Computed values

Q: What does r2SCAN+D4 give for an isolated sheet of GaInSe2 (Pmma) (2-layer slab)?
A: The hole mass (harmonic mean over directions) is 3.068 m_e.

Q: What does rev-vdW-DF2 give for yttrium replacing lanthanum (YLa) (site 1 of 2) in alpha-W2La2O9 (1 out of 4) (remark: doubtful: it includes the strain energy of another functional's geometry)?
A: The substitution energy is 0.58 eV.